Computed values

orthorhombic PtPdMo (Pmmn, #59) was studied in DFT (r2SCAN), where its interband contribution to ε_2 at 0.5 eV equals 44, its interband contribution to ε_2 at 0.75 eV equals 48, its interband contribution to ε_2 at 1 eV equals 56, its interband contribution to ε_2 at 1.25 eV equals 43, its interband contribution to ε_2 at 1.5 eV equals 37 and its interband contribution to ε_2 at 2 eV equals 35.
Within DFT (r2SCAN), hexagonal Zr4GeC3 (P63/mmc, #194) is found to have an interband contribution to ε_2 at 0.5 eV of 21, an interband contribution to ε_2 at 0.75 eV of 23, an interband contribution to ε_2 at 1 eV of 24, an interband contribution to ε_2 at 1.25 eV of 24, an interband contribution to ε_2 at 1.5 eV of 23 and an interband contribution to ε_2 at 2 eV of 18.
Within DFT (r2SCAN), tetragonal Ga5ZnY2 (I4mm, #107) is found to have an interband contribution to ε_2 at 0.5 eV of 60, an interband contribution to ε_2 at 0.75 eV of 54, an interband contribution to ε_2 at 1 eV of 32, an interband contribution to ε_2 at 1.25 eV of 47, an interband contribution to ε_2 at 1.5 eV of 53 and an interband contribution to ε_2 at 2 eV of 37.
V3Al2N (P4132) was studied in DFT (r2SCAN), where its interband contribution to ε_2 at 0.5 eV equals 75, its interband contribution to ε_2 at 0.75 eV equals 61, its interband contribution to ε_2 at 1 eV equals 43, its interband contribution to ε_2 at 1.25 eV equals 36, its interband contribution to ε_2 at 1.5 eV equals 24 and its interband contribution to ε_2 at 2 eV equals 17.
Within r2SCAN+rVV10, hexagonal SnAsSe3 (P63mc, #186) is found to have an interband contribution to ε_2 at 0.5 eV of 4.3, an interband contribution to ε_2 at 0.75 eV of 0.66, an interband contribution to ε_2 at 1 eV of 11, an interband contribution to ε_2 at 1.25 eV of 23, an interband contribution to ε_2 at 1.5 eV of 14 and an interband contribution to ε_2 at 2 eV of 25.
Within DFT (r2SCAN), tetragonal ordered LaIn0.8Al0.2 (P4/mmm, #123) is found to have an interband contribution to ε_2 at 0.5 eV of 16, an interband contribution to ε_2 at 0.75 eV of 37, an interband contribution to ε_2 at 1 eV of 52, an interband contribution to ε_2 at 1.25 eV of 45, an interband contribution to ε_2 at 1.5 eV of 35 and an interband contribution to ε_2 at 2 eV of 21.
tetragonal Au2AgCu (P4/mmm, #123) was studied in DFT (r2SCAN), where its interband contribution to ε_2 at 3 eV equals 7.4 and its interband contribution to ε_2 at 5 eV equals 4.6.
Within r2SCAN+rVV10, rhombohedral PtLa2S (R-3m, #166) is found to have an interband contribution to ε_2 at 3 eV of 4.0 and an interband contribution to ε_2 at 5 eV of 8.2.
Within DFT (r2SCAN), Au2AgSn (Fm-3m) is found to have an interband contribution to ε_2 at 0.5 eV of 6.4, an interband contribution to ε_2 at 0.75 eV of 19, an interband contribution to ε_2 at 1 eV of 43, an interband contribution to ε_2 at 1.25 eV of 61, an interband contribution to ε_2 at 1.5 eV of 50 and an interband contribution to ε_2 at 2 eV of 37.
YNi4In8 (I4/mmm) was studied in DFT (r2SCAN), where its interband contribution to ε_2 at 3 eV equals 17 and its interband contribution to ε_2 at 5 eV equals 9.1.
Ba2NiRhIn6 (R-3m) was studied in DFT (r2SCAN), where its interband contribution to ε_2 at 0.5 eV equals 22, its interband contribution to ε_2 at 0.75 eV equals 41, its interband contribution to ε_2 at 1 eV equals 42, its interband contribution to ε_2 at 1.25 eV equals 37, its interband contribution to ε_2 at 1.5 eV equals 33 and its interband contribution to ε_2 at 2 eV equals 22.
monoclinic CoCuS4 (P2/m, #10) was studied in DFT (r2SCAN), where its interband contribution to ε_2 at 3 eV equals 8.5 and its interband contribution to ε_2 at 5 eV equals 5.4.
hexagonal InTi4PN2 (P-6m2, #187) was studied in DFT (r2SCAN), where its interband contribution to ε_2 at 0.5 eV equals 60, its interband contribution to ε_2 at 0.75 eV equals 50, its interband contribution to ε_2 at 1 eV equals 34, its interband contribution to ε_2 at 1.25 eV equals 27, its interband contribution to ε_2 at 1.5 eV equals 25 and its interband contribution to ε_2 at 2 eV equals 22.
PdIn6Bi2 (P-62m) was studied in r2SCAN+rVV10, where its interband contribution to ε_2 at 3 eV equals 10 and its interband contribution to ε_2 at 5 eV equals 3.4.
Within DFT (r2SCAN), cubic SnPtRhSc (F-43m, #216) is found to have an interband contribution to ε_2 at 0.5 eV of 25, an interband contribution to ε_2 at 0.75 eV of 19, an interband contribution to ε_2 at 1 eV of 23, an interband contribution to ε_2 at 1.25 eV of 20, an interband contribution to ε_2 at 1.5 eV of 13 and an interband contribution to ε_2 at 2 eV of 10.
Within DFT (r2SCAN), tetragonal GaIrMn2 (P4/mmm, #123) is found to have an interband contribution to ε_2 at 3 eV of 20 and an interband contribution to ε_2 at 5 eV of 9.1.
Within DFT (r2SCAN), orthorhombic Pd4Y3Si4 (Immm, #71) is found to have an interband contribution to ε_2 at 3 eV of 15 and an interband contribution to ε_2 at 5 eV of 7.9.
rhombohedral Al3RhCa2 (R-3m, #166) was studied in DFT (r2SCAN), where its interband contribution to ε_2 at 3 eV equals 9.0 and its interband contribution to ε_2 at 5 eV equals 6.9.
Within DFT (r2SCAN), tetragonal ZnNi5Se (P4/mmm, #123) is found to have an interband contribution to ε_2 at 0.5 eV of 78, an interband contribution to ε_2 at 0.75 eV of 103, an interband contribution to ε_2 at 1 eV of 91, an interband contribution to ε_2 at 1.25 eV of 59, an interband contribution to ε_2 at 1.5 eV of 35 and an interband contribution to ε_2 at 2 eV of 20.
Within DFT (r2SCAN), trigonal SrAlP2O8 (P-3m1, #164) is found to have an interband contribution to ε_2 at 3 eV of 0.08 and an interband contribution to ε_2 at 5 eV of 0.01.
hexagonal Ta3B2As (P63/mmc, #194) was studied in DFT (r2SCAN), where its interband contribution to ε_2 at 3 eV equals 16 and its interband contribution to ε_2 at 5 eV equals 11.
tetragonal RhTi2Ge2 (P4/mbm, #127) was studied in DFT (r2SCAN), where its interband contribution to ε_2 at 0.5 eV equals 43, its interband contribution to ε_2 at 0.75 eV equals 39, its interband contribution to ε_2 at 1 eV equals 30, its interband contribution to ε_2 at 1.25 eV equals 28, its interband contribution to ε_2 at 1.5 eV equals 25 and its interband contribution to ε_2 at 2 eV equals 22.
Within DFT (r2SCAN), orthorhombic Ga2RhLa5 (Pbam, #55) is found to have an interband contribution to ε_2 at 3 eV of 9.4 and an interband contribution to ε_2 at 5 eV of 7.0.
Within DFT (r2SCAN), hexagonal ZnYGe (P63/mmc, #194) is found to have an interband contribution to ε_2 at 3 eV of 15 and an interband contribution to ε_2 at 5 eV of 9.8.
Within DFT (r2SCAN), LaYGaAl (F-43m) is found to have an interband contribution to ε_2 at 3 eV of 14 and an interband contribution to ε_2 at 5 eV of 4.4.
Within DFT (r2SCAN), tetragonal SnPt4Sr2Ge3 (P-4m2, #115) is found to have an interband contribution to ε_2 at 0.5 eV of 49, an interband contribution to ε_2 at 0.75 eV of 38, an interband contribution to ε_2 at 1 eV of 41, an interband contribution to ε_2 at 1.25 eV of 27, an interband contribution to ε_2 at 1.5 eV of 23 and an interband contribution to ε_2 at 2 eV of 13.
Within DFT (r2SCAN), tetragonal titanium diarsenide (TiAs2) (I4/mcm, #140) is found to have an interband contribution to ε_2 at 0.5 eV of 14, an interband contribution to ε_2 at 0.75 eV of 20, an interband contribution to ε_2 at 1 eV of 16, an interband contribution to ε_2 at 1.25 eV of 23, an interband contribution to ε_2 at 1.5 eV of 24 and an interband contribution to ε_2 at 2 eV of 30.
Within DFT (r2SCAN), monoclinic Ag5Cu (C2/m, #12) is found to have an interband contribution to ε_2 at 0.5 eV of 22, an interband contribution to ε_2 at 0.75 eV of 4.8, an interband contribution to ε_2 at 1 eV of 1.8, an interband contribution to ε_2 at 1.25 eV of 0.81, an interband contribution to ε_2 at 1.5 eV of 0.44 and an interband contribution to ε_2 at 2 eV of 0.48.
orthorhombic GaInZrMg (Pmmm, #47) was studied in DFT (r2SCAN), where its interband contribution to ε_2 at 0.5 eV equals 17, its interband contribution to ε_2 at 0.75 eV equals 18, its interband contribution to ε_2 at 1 eV equals 17, its interband contribution to ε_2 at 1.25 eV equals 15, its interband contribution to ε_2 at 1.5 eV equals 17 and its interband contribution to ε_2 at 2 eV equals 24.
Within DFT (r2SCAN), Ta2RuRh (I4/mmm) is found to have an interband contribution to ε_2 at 0.5 eV of 33, an interband contribution to ε_2 at 0.75 eV of 13, an interband contribution to ε_2 at 1 eV of 11, an interband contribution to ε_2 at 1.25 eV of 12, an interband contribution to ε_2 at 1.5 eV of 15 and an interband contribution to ε_2 at 2 eV of 25.
MgAg4 (Immm) was studied in DFT (r2SCAN), where its interband contribution to ε_2 at 3 eV equals 3.0 and its interband contribution to ε_2 at 5 eV equals 3.4.
Within DFT (r2SCAN), orthorhombic ZnAgBa2 (Amm2, #38) is found to have an interband contribution to ε_2 at 3 eV of 5.3 and an interband contribution to ε_2 at 5 eV of 2.7.